Calculated properties

Within GAM, V2Sn (space group I4/mmm) (+1% biaxial strain in the (100) plane) (remark: without LO-TO splitting) is found to have a top optical phonon of 300 cm⁻¹.